At the DFT-PBE level, In3SbSeTe5 (Cm) shows a calculated lowest direct band-gap energy E_dir of 0.473 eV.

Measurements on Ga0.75Al0.25As (alloy, F-43m) find a band gap of 1.81 eV (film, 300 K, direct, reflectivity). According to DFT-HSE06, AlGa3As4 (Amm2) (+2.25% shear strain between [100] and [010]) has a calculated lowest direct band-gap energy E_dir of 1.298 eV.